Relaxed structures from a DFT study of an O vacancy near the interface of amorphous HfO2 on amorphous SiO2

They can include metastable forms and reference structures, such as a clean host or a free molecule. Learned potentials proposed many of the starting structures, and made any amorphous part.

A reaction's end (H2Hf40O149Si35), relaxed in HSE06:
226
Lattice="11 0 0 0 11 0 0 0 24.3671" pbc="T T T"
O 6.955 3.654 0.062
Si 7.949 2.378 0.192
Hf 7.961 7.342 0.165
Hf 3.24 10.704 0.278
H 0.336 1.407 0.604
H 10.583 1.529 0.602
O 1.193 3.371 0.569
O 1.052 8.897 0.658
O 7.019 1.248 0.943
Hf 4.314 7.543 0.865
O 9.256 2.84 1.083
Hf 10.565 4.672 1.148
O 6.197 8.015 1.224
O 8.955 8.646 1.418
Hf 10.971 10.55 1.401
O 8.682 5.796 1.472
Hf 7.29 10.091 1.491
O 9.065 0.151 1.942
O 3.943 0.875 1.866
O 3.467 9.259 1.851
Hf 2.215 2.084 2.062
O 0.634 5.914 2.271
O 4.181 3.381 2.538
O 3.427 6.693 2.455
Hf 5.645 1.954 2.705
O 0.214 1.341 2.89
O 5.811 10.807 2.916
O 7.381 3.002 2.98
O 0.199 9.19 2.963
Hf 9.252 1.878 3.098
O 9.826 4.131 3.213
Hf 7.908 4.962 3.227
Hf 1.627 7.659 3.181
O 7.547 9.195 3.328
O 1.492 3.458 3.409
Hf 9.344 8.338 3.402
Hf 3.693 10.454 3.48
O 5.992 5.521 3.625
Hf 4.02 5.098 3.674
O 2.571 1.047 3.927
O 8.192 0.611 4.34
Hf 0.407 5.004 4.311
O 8.351 6.704 4.305
O 10.93 7.142 4.378
O 2.741 8.766 4.441
O 5.392 1.691 4.646
O 2.204 5.991 4.572
Hf 6.638 10.158 4.845
Hf 1.143 1.994 4.999
O 10.014 2.323 5.14
O 4.647 10.195 5.207
O 3.891 3.9 5.321
O 9.31 9.121 5.321
O 7.672 4.456 5.424
O 6.141 8.217 5.436
O 4.5 6.308 5.563
O 0.301 0.184 5.702
Hf 6.567 6.274 5.661
O 1.283 3.897 5.816
O 10.195 5.317 5.991
Hf 9.212 0.345 6.066
Hf 4.117 8.387 6.123
Hf 9.846 7.32 6.193
Hf 4.465 2.218 6.34
O 2.441 1.667 6.619
Hf 9.112 3.631 6.556
Hf 2.761 5.167 6.579
O 7.304 10.681 6.678
O 8.066 6.811 7.045
O 8.393 1.851 7.134
O 0.465 8.052 7.128
Hf 0.824 10.092 7.25
O 2.774 9.722 7.347
O 3.155 7.032 7.435
O 4.899 0.577 7.53
O 5.928 2.9 7.59
O 9.807 10.346 7.768
O 3.438 3.706 7.936
O 5.081 8.754 7.883
O 0.023 3.067 8.003
O 1.265 5.523 8.026
O 5.84 5.787 8.085
Hf 6.782 0.999 8.221
O 8.827 4.283 8.449
Hf 1.842 2.264 8.502
O 0.896 0.483 8.701
Hf 1.683 7.427 8.785
Hf 7.802 6.048 8.933
Hf 4.037 10.347 8.935
Hf 5.128 4.024 9.235
Hf 10.834 4.648 9.231
O 9.799 6.509 9.266
Hf 4.916 7.379 9.328
O 3.339 1.281 9.499
O 8.439 1.139 9.637
O 0.434 8.956 9.574
O 6.108 10.457 9.575
O 3.199 8.494 9.654
Hf 10.1 10.827 9.738
O 6.945 7.611 9.801
O 3.818 5.795 9.927
O 5.977 2.219 10.044
O 6.902 4.632 10.175
O 1.397 3.557 10.276
O 1.088 6.289 10.492
Hf 7.98 2.914 10.588
O 9.072 9.287 10.649
O 9.846 3.708 10.879
Hf 10.42 7.693 10.891
O 3.999 3.647 11.003
Hf 7.062 9.364 10.981
O 10.825 0.928 11.153
O 5.134 8.344 11.284
O 3.907 10.59 11.255
Hf 4.197 1.675 11.382
Hf 2.61 5.083 11.442
Hf 0.284 2.64 11.893
O 8.992 6.653 11.9
Si 4.19 9.313 12.2
O 7.342 10.893 12.16
O 2.376 1.896 12.342
O 7.851 2.435 12.445
O 0.362 7.92 12.577
O 5.432 1.565 12.896
Si 6.993 1.188 13.045
O 1.036 4.37 12.973
O 3.5 5.914 13.002
O 7.272 8.213 12.972
O 2.935 8.715 13.018
Si 8.408 7.064 13.32
O 5.223 9.742 13.409
Si 1.847 1.442 13.841
O 0.332 1.95 13.78
O 1.945 10.868 13.99
O 7.721 5.866 14.149
Si 0.065 7.629 14.124
Si 6.179 8.674 14.14
O 9.659 4.178 14.282
O 9.461 7.81 14.305
Si 0.255 4.586 14.427
Si 4.337 6.052 14.368
O 5.377 7.315 14.408
Si 2.302 9.371 14.374
O 7.423 0.916 14.577
O 5.074 4.621 14.6
O 0.435 6.166 14.653
O 2.804 2.153 14.906
O 0.977 8.665 14.946
Si 8.407 4.779 15.142
O 7.065 9.382 15.291
O 3.385 9.348 15.569
O 7.228 3.822 15.739
O 3.496 6.309 15.746
Si 7.667 10.853 15.742
O 0.719 3.917 15.823
Si 5.612 3.917 15.962
O 9.215 10.936 16.237
O 4.953 2.465 16.272
Si 3.405 2.015 16.395
O 9.107 5.493 16.406
O 0.311 1.469 16.838
O 3.113 0.539 16.952
O 6.841 0.258 17.058
Si 0.906 2.975 17.116
Si 3.361 9.964 17.059
O 5.079 4.826 17.212
Si 4.229 6.217 17.196
Si 10.02 0.682 17.438
O 2.507 2.949 17.368
O 5.363 7.34 17.449
O 4.773 9.827 17.745
Si 8.957 5.736 17.984
O 2.364 9.104 17.992
O 9.17 1.821 18.248
Si 6.175 10.375 18.209
O 3.12 6.513 18.336
O 7.668 6.587 18.29
O 0.178 3.48 18.48
O 10.245 6.541 18.506
Si 6.454 7.526 18.627
O 7.01 9.046 18.601
O 10.398 10.589 18.572
O 8.735 4.346 18.761
Si 9.706 3.115 19.074
Si 2.612 7.894 19.05
O 6.001 0.3 19.496
O 1.241 7.59 19.78
Si 10.694 7.236 19.883
O 5.883 7.097 20.081
Si 9.925 10.212 20.076
O 3.65 8.383 20.205
O 9.89 8.607 20.197
O 8.462 10.796 20.42
Si 7.048 0.519 20.685
O 9.678 2.894 20.693
O 7.222 2.104 20.829
O 10.468 6.191 21.104
Si 4.711 7.546 21.102
O 10.976 10.884 21.116
Si 8.369 2.869 21.656
O 3.909 6.273 21.705
O 7.806 4.33 22.041
O 6.365 10.952 22.015
O 5.413 8.487 22.238
Si 0.449 0.253 22.605
O 5.175 4.197 22.608
O 0.918 1.831 22.657
O 2.581 4.048 22.737
Si 10.571 6.616 22.663
O 0.902 7.592 22.692
Si 3.848 5.103 22.845
O 1.821 10.292 22.923
Si 6.093 9.743 23.011
O 8.559 2.058 23.071
Si 6.639 4.612 23.143
O 9.287 7.43 23.108
Si 1.907 2.804 23.532
Si 1.628 8.704 23.547
O 6.679 6.129 23.6
O 10.728 5.381 23.697
O 3.218 8.535 23.789
O 7.441 9.349 23.823
O 10.493 10.712 23.756
O 2.96 1.77 24.216
O 5.181 10.319 24.23
O 3.885 5.842 24.271

A reaction's end (H2Hf40O149Si35), relaxed in HSE06:
226
Lattice="11 0 0 0 11 0 0 0 24.3671" pbc="T T T"
O 6.986 3.571 0.044
Si 8.024 2.321 0.159
Hf 7.912 7.32 0.169
Hf 3.369 10.763 0.211
O 1.186 3.346 0.57
O 1.113 8.937 0.751
O 7.126 1.175 0.921
Hf 4.293 7.54 0.875
H 1.606 0.611 0.976
O 9.31 2.785 1.071
Hf 10.53 4.642 1.148
O 6.172 8.02 1.2
O 8.635 5.74 1.453
O 8.862 8.567 1.478
Hf 7.357 10.09 1.534
Hf 0.093 10.57 1.63
O 3.689 9.341 1.747
O 3.884 0.886 1.864
O 9.143 0.07 2.074
Hf 2.281 2.234 2.07
O 0.565 5.896 2.306
O 4.123 3.373 2.524
O 3.355 6.717 2.459
Hf 5.632 1.923 2.73
H 1.765 10.432 2.702
O 0.259 1.384 2.808
O 7.372 2.954 2.944
O 5.825 10.863 2.874
O 0.036 9.025 3.008
Hf 9.246 1.878 3.1
O 9.778 4.117 3.218
Hf 7.842 4.921 3.185
Hf 1.522 7.611 3.223
O 1.497 3.525 3.409
O 7.488 9.219 3.398
Hf 3.541 10.438 3.449
Hf 9.222 8.267 3.466
O 5.927 5.484 3.571
Hf 3.95 5.114 3.676
O 2.679 1.226 3.979
O 8.238 6.643 4.28
O 8.169 0.634 4.363
Hf 0.337 4.981 4.355
O 2.693 8.723 4.431
O 10.852 7.07 4.463
O 2.144 5.982 4.601
O 5.474 1.688 4.68
Hf 6.543 10.242 4.847
Hf 1.173 2.005 5.033
O 10.018 2.337 5.112
O 4.551 10.217 5.176
O 3.872 3.891 5.315
O 7.596 4.422 5.407
O 6.088 8.248 5.428
O 9.301 9.061 5.387
O 4.469 6.308 5.528
Hf 6.542 6.295 5.616
O 0.303 0.184 5.681
O 1.268 3.89 5.839
Hf 9.198 0.301 6.063
O 10.14 5.278 6.054
Hf 4.091 8.4 6.113
Hf 4.457 2.211 6.336
Hf 9.86 7.305 6.292
Hf 9.028 3.611 6.533
Hf 2.756 5.166 6.588
O 2.432 1.655 6.653
O 7.284 10.665 6.678
O 8.015 6.791 7.027
O 8.401 1.811 7.133
O 0.5 8.059 7.145
Hf 0.837 10.103 7.247
O 2.779 9.726 7.345
O 3.17 7.026 7.447
O 4.894 0.574 7.524
O 5.926 2.89 7.589
O 9.82 10.337 7.773
O 3.436 3.699 7.937
O 5.073 8.756 7.881
O 0.032 3.038 8.029
O 1.263 5.526 8.017
O 5.81 5.772 8.103
Hf 6.778 0.991 8.225
O 8.799 4.248 8.447
Hf 1.847 2.257 8.539
O 0.914 0.464 8.717
Hf 1.698 7.423 8.803
Hf 7.78 6.032 8.92
Hf 4.039 10.348 8.942
Hf 5.121 4.019 9.237
Hf 10.825 4.636 9.205
O 9.789 6.518 9.187
Hf 4.91 7.377 9.317
O 3.36 1.283 9.519
O 8.443 1.132 9.633
O 0.439 8.947 9.581
O 6.107 10.454 9.57
O 3.2 8.507 9.661
Hf 10.107 10.822 9.743
O 6.942 7.603 9.787
O 3.786 5.807 9.925
O 5.985 2.214 10.046
O 6.894 4.628 10.181
O 1.403 3.562 10.279
O 1.063 6.278 10.484
Hf 7.993 2.917 10.57
O 9.071 9.276 10.631
O 9.852 3.724 10.87
Hf 10.411 7.676 10.865
O 4.011 3.651 11.009
Hf 7.062 9.354 10.972
O 10.832 0.941 11.147
O 5.138 8.343 11.282
O 3.928 10.597 11.273
Hf 4.229 1.677 11.401
Hf 2.612 5.08 11.446
Hf 0.285 2.652 11.894
O 8.989 6.63 11.874
O 7.357 10.879 12.149
Si 4.205 9.312 12.209
O 2.394 1.913 12.338
O 7.896 2.422 12.428
O 0.355 7.938 12.545
O 5.48 1.565 12.91
Si 7.043 1.177 13.041
O 1.052 4.382 12.963
O 3.519 5.91 13.002
O 7.277 8.198 12.952
O 2.943 8.715 13.017
Si 8.412 7.049 13.297
O 5.239 9.734 13.419
Si 1.867 1.457 13.835
O 0.35 1.962 13.779
O 1.971 10.884 13.974
O 7.738 5.857 14.142
Si 0.065 7.648 14.093
Si 6.207 8.667 14.139
O 9.687 4.188 14.281
O 9.462 7.807 14.275
Si 0.279 4.609 14.417
Si 4.359 6.048 14.366
O 5.399 7.312 14.414
Si 2.302 9.382 14.363
O 7.531 0.894 14.557
O 5.103 4.621 14.6
O 0.457 6.192 14.624
O 2.829 2.164 14.9
O 0.959 8.696 14.918
Si 8.437 4.787 15.145
O 7.119 9.37 15.274
O 3.368 9.345 15.57
O 3.515 6.303 15.743
Si 7.73 10.836 15.739
O 7.26 3.832 15.75
O 0.765 3.955 15.809
Si 5.64 3.921 15.964
O 4.979 2.468 16.27
O 9.26 10.899 16.311
Si 3.428 2.023 16.39
O 9.153 5.511 16.397
O 0.339 1.509 16.805
O 3.119 0.549 16.946
O 6.851 0.26 17.01
Si 0.939 3.009 17.099
Si 3.359 9.972 17.054
O 5.106 4.83 17.213
Si 4.252 6.219 17.191
O 2.539 2.969 17.36
O 5.385 7.346 17.433
Si 10.085 0.707 17.462
O 4.783 9.832 17.712
Si 9 5.771 17.973
O 2.378 9.111 18.005
O 9.206 1.854 18.227
O 7.718 6.643 18.243
Si 6.177 10.396 18.172
O 3.144 6.519 18.332
O 0.206 3.518 18.458
O 10.286 6.564 18.523
Si 6.481 7.542 18.604
O 7.003 9.073 18.599
O 10.581 10.702 18.641
O 8.759 4.383 18.748
Si 9.735 3.151 19.053
Si 2.647 7.899 19.056
O 6.003 0.366 19.427
O 1.291 7.59 19.815
Si 10.734 7.268 19.898
O 5.928 7.076 20.053
Si 9.99 10.269 20.094
O 3.708 8.386 20.19
O 9.952 8.661 20.172
O 8.506 10.861 20.223
Si 7.106 0.561 20.569
O 9.713 2.934 20.672
O 7.259 2.139 20.777
O 10.483 6.248 21.133
Si 4.766 7.537 21.082
O 10.859 10.887 21.318
Si 8.4 2.887 21.628
O 3.964 6.275 21.696
O 6.541 10.898 21.895
O 7.808 4.329 22.043
O 5.488 8.472 22.209
O 0.969 1.889 22.641
O 5.166 4.164 22.628
Si 0.431 0.351 22.75
O 2.558 4.112 22.72
Si 10.552 6.66 22.698
Si 3.861 5.113 22.84
O 0.864 7.656 22.777
Si 6.167 9.76 22.921
O 8.612 2.05 23.021
O 1.779 10.334 23.004
O 9.245 7.458 23.115
Si 6.638 4.558 23.155
Si 1.948 2.845 23.525
O 6.656 6.068 23.638
Si 1.641 8.746 23.617
O 10.704 5.414 23.725
O 3.237 8.558 23.768
O 7.427 9.37 23.86
O 5.159 10.49 23.955
O 10.57 0.045 24.053
O 3.073 1.873 24.173
O 3.872 5.84 24.269

A reaction's end (Hf40O149Si35), relaxed in HSE06:
224
Lattice="11 0 0 0 11 0 0 0 24.3671" pbc="T T T"
O 6.973 3.63 0.051
Si 7.964 2.346 0.172
Hf 7.948 7.335 0.158
Hf 3.122 10.649 0.324
O 1.116 3.284 0.544
O 1.193 9.237 0.506
O 7.028 1.224 0.94
Hf 4.314 7.575 0.854
O 9.267 2.8 1.059
Hf 10.555 4.635 1.133
O 6.202 7.988 1.234
O 8.947 8.629 1.405
O 8.674 5.784 1.459
Hf 7.283 10.075 1.501
Hf 0.003 10.639 1.467
O 3.942 0.86 1.87
O 3.405 9.207 1.894
O 9.053 0.12 1.986
Hf 2.186 2.044 2.033
O 0.647 5.871 2.261
O 4.204 3.385 2.537
O 3.451 6.676 2.453
O 0.192 1.358 2.697
Hf 5.635 1.937 2.684
O 0.244 9.111 2.868
O 5.805 10.781 2.916
O 7.379 2.997 2.967
Hf 9.222 1.885 3.069
O 9.82 4.121 3.196
Hf 7.913 4.962 3.211
Hf 1.687 7.622 3.224
O 7.565 9.181 3.341
O 1.471 3.412 3.427
Hf 9.366 8.32 3.378
Hf 3.684 10.455 3.485
O 6.008 5.529 3.634
Hf 4.048 5.085 3.671
O 2.535 1.026 3.928
O 8.181 0.624 4.348
Hf 0.415 4.982 4.294
O 8.373 6.697 4.294
O 10.953 7.125 4.374
O 2.738 8.758 4.489
O 5.384 1.676 4.633
O 2.225 5.967 4.567
Hf 6.641 10.157 4.84
Hf 1.184 2.013 5.041
O 10.046 2.312 5.102
O 4.65 10.189 5.208
O 3.912 3.892 5.327
O 9.366 9.118 5.295
O 7.679 4.448 5.42
O 6.157 8.216 5.444
O 4.516 6.305 5.575
O 0.326 0.184 5.682
Hf 6.584 6.274 5.659
O 1.306 3.908 5.83
Hf 9.232 0.333 6.048
O 10.207 5.303 5.974
Hf 4.138 8.384 6.14
Hf 9.869 7.311 6.178
Hf 4.498 2.215 6.346
Hf 9.123 3.622 6.536
O 2.473 1.669 6.632
Hf 2.787 5.163 6.588
O 7.327 10.666 6.676
O 8.088 6.809 7.039
O 8.424 1.837 7.124
O 0.48 8.044 7.129
Hf 0.846 10.084 7.228
O 3.173 7.028 7.449
O 2.794 9.719 7.357
O 4.922 0.571 7.537
O 5.96 2.889 7.598
O 9.833 10.341 7.755
O 3.463 3.702 7.944
O 5.101 8.749 7.896
O 0.05 3.05 7.998
O 1.279 5.521 8.029
O 5.855 5.779 8.093
Hf 6.811 0.981 8.22
O 8.853 4.287 8.418
Hf 1.863 2.254 8.522
O 0.924 0.465 8.688
Hf 1.695 7.424 8.795
Hf 7.818 6.038 8.928
Hf 4.058 10.341 8.946
Hf 5.149 4.014 9.245
Hf 10.847 4.636 9.22
O 9.811 6.495 9.279
Hf 4.932 7.37 9.338
O 3.361 1.274 9.509
O 8.456 1.124 9.638
O 0.442 8.945 9.586
O 6.132 10.448 9.582
O 3.214 8.489 9.663
Hf 10.128 10.806 9.729
O 6.962 7.598 9.809
O 3.838 5.787 9.939
O 5.991 2.207 10.057
O 6.933 4.613 10.171
O 1.412 3.55 10.276
O 1.104 6.283 10.497
Hf 7.989 2.887 10.605
O 9.087 9.281 10.656
O 9.853 3.695 10.868
Hf 10.425 7.677 10.901
O 4.014 3.64 11.011
Hf 7.078 9.354 10.991
O 10.851 0.925 11.132
O 5.15 8.337 11.292
O 3.927 10.584 11.261
Hf 4.212 1.669 11.396
Hf 2.622 5.077 11.447
Hf 0.293 2.635 11.889
O 8.988 6.652 11.912
Si 4.2 9.304 12.204
O 7.346 10.878 12.182
O 2.385 1.893 12.345
O 7.868 2.414 12.464
O 0.367 7.893 12.587
O 5.444 1.56 12.912
O 1.035 4.363 12.975
O 3.505 5.907 13.011
O 7.272 8.209 12.995
O 2.934 8.706 13.006
Si 7.001 1.172 13.069
Si 8.406 7.057 13.336
O 5.22 9.732 13.423
Si 1.845 1.43 13.838
O 0.331 1.942 13.774
O 1.926 10.855 13.968
Si 0.064 7.609 14.134
O 7.721 5.858 14.165
Si 6.176 8.668 14.162
O 9.654 4.166 14.283
O 9.463 7.798 14.319
Si 0.251 4.568 14.43
Si 4.335 6.044 14.382
O 5.373 7.308 14.431
Si 2.292 9.361 14.358
O 7.418 0.904 14.606
O 5.072 4.614 14.613
O 0.434 6.148 14.666
O 2.802 2.13 14.911
O 0.976 8.651 14.947
Si 8.409 4.768 15.153
O 7.054 9.378 15.319
O 3.373 9.348 15.552
O 7.224 3.821 15.758
O 0.715 3.89 15.82
O 3.481 6.294 15.754
Si 7.668 10.844 15.774
Si 5.606 3.908 15.976
O 4.948 2.454 16.279
O 9.223 10.917 16.253
Si 3.399 2.002 16.402
O 9.129 5.472 16.413
O 0.31 1.45 16.865
O 3.099 0.53 16.963
Si 3.357 9.954 17.043
O 6.874 0.256 17.11
Si 0.9 2.962 17.124
O 5.061 4.813 17.224
Si 4.197 6.195 17.211
O 2.502 2.942 17.372
Si 10.001 0.686 17.457
O 5.314 7.329 17.483
O 4.792 9.819 17.674
Si 8.953 5.751 17.982
O 2.377 9.09 17.987
O 9.141 1.853 18.212
O 7.642 6.587 18.231
Si 6.158 10.364 18.227
O 3.074 6.484 18.342
O 0.167 3.483 18.479
O 10.221 6.585 18.511
Si 6.434 7.509 18.633
O 6.981 9.03 18.627
O 10.345 10.626 18.635
O 8.736 4.377 18.787
Si 9.69 3.123 19.064
Si 2.605 7.883 19.051
O 5.907 0.263 19.523
O 1.226 7.628 19.792
Si 10.679 7.263 19.892
O 5.896 7.061 20.093
Si 9.834 10.23 20.123
O 3.664 8.36 20.192
O 9.868 8.624 20.232
O 8.344 10.754 20.432
Si 6.949 0.511 20.714
O 9.647 2.857 20.673
O 7.169 2.095 20.809
O 10.467 6.203 21.103
Si 4.724 7.537 21.106
O 10.797 10.932 21.218
Si 8.336 2.839 21.631
O 3.916 6.276 21.722
O 7.805 4.309 22.023
O 6.271 10.993 22.071
O 5.426 8.489 22.228
O 1.031 1.94 22.462
Si 0.491 0.404 22.581
O 5.181 4.188 22.615
Si 10.552 6.623 22.664
O 0.867 7.618 22.714
O 1.807 10.337 22.741
O 2.6 4.088 22.804
Si 3.875 5.117 22.87
O 8.524 2.019 23.037
Si 6.04 9.752 23.049
Si 6.652 4.59 23.137
O 9.274 7.451 23.1
Si 1.658 8.785 23.407
Si 1.908 2.812 23.518
O 6.697 6.111 23.581
O 10.718 5.391 23.698
O 3.218 8.531 23.721
O 7.416 9.366 23.829
O 10.669 0.221 23.934
O 2.898 1.73 24.231
O 3.934 5.86 24.291
O 5.121 10.243 24.3
